{"compound": "otherwise H-terminated Si(001)-2×1", "system": "gain peak (mostly the Ge-H stretch of GeH bonded to two Si) in the infrared difference spectrum (after less before, reacting groups only, field normal to the surface, 20 cm-1 line width) of the step Cl* + H* → HCl(g) (with both atoms from the first of two neighbouring top atoms that aren't dimerised (SiH-Cl and GeH-H); each site atom also has an outer H), computational cell 2.4 nm² in area", "method": "r2SCAN+rVV10", "remark": "not checked against measurements; this method's intensities are noisy on Si and Ge, and weak ones by twofold or more; the product may have lower forms", "infrared intensity gained (per cell, as that of one line of the same height) [km/mol]": 25}
{"compound": "(101)-oriented alpha-cristobalite SiO2 with 4.9 Q3 Si-OH surface sites per nm²", "system": "gain peak (mostly the antisymmetric Si-O stretch of O bonded to two Si) in the infrared difference spectrum (after less before, reacting groups only, field normal to the surface, 20 cm-1 line width) of the step O-H* + SiMe3Cl → O-SiMe2Cl* + CH4, computational cell 1.6 nm² in area", "method": "r2SCAN+rVV10", "remark": "not checked against measurements; the product may have lower forms", "infrared intensity gained (per cell, as that of one line of the same height) [km/mol]": 330}
{"compound": "β-Si3N4(0001) with surface densities of 6.0 nm⁻² for NH2 and 6.0 nm⁻² for NH", "system": "gain peak (mostly the N-H stretch of hydrogen-bonded NH bonded to two Si) in the infrared difference spectrum (after less before, reacting groups only, field normal to the surface, 20 cm-1 line width) of the step N-H* + SiMe3(NMe2) → N-SiMe2(NMe2)* + CH4, computational cell 1.5 nm² in area", "method": "r2SCAN+rVV10", "remark": "not checked against measurements; the product may have lower forms", "infrared intensity gained (per cell, as that of one line of the same height) [km/mol]": 43}
{"compound": "a-Al2O3 with 7.2 surface OH sites per nm²", "system": "gain peak (mostly the antisymmetric C-H stretch of CH3 bonded to Si) in the infrared difference spectrum (after less before, reacting groups only, field normal to the surface, 20 cm-1 line width) of the step O-H* + SiMe3(NMe2) → O-SiMe3* + HNMe2, computational cell 1.1 nm² in area", "method": "r2SCAN+rVV10", "remark": "not checked against measurements; one small patch, and a learned potential made the glass; the product may have lower forms", "infrared intensity gained (per cell, as that of one line of the same height) [km/mol]": 25}
{"compound": "Ge(100)-(2×1):H with one H bonded to each Ge of every dimer", "system": "gain peak (mostly the rock of CH3 bonded to N) in the infrared difference spectrum (after less before, reacting groups only, field normal to the surface, 20 cm-1 line width) of the step Ge-H* + SiMe3(NMe2) → Ge-NMe2* + SiHMe3, computational cell 1.3 nm² in area", "method": "r2SCAN+rVV10", "remark": "not checked against measurements; this method's intensities are noisy on Si and Ge, and weak ones by twofold or more; the product may have lower forms", "infrared intensity gained (per cell, as that of one line of the same height) [km/mol]": 1.4}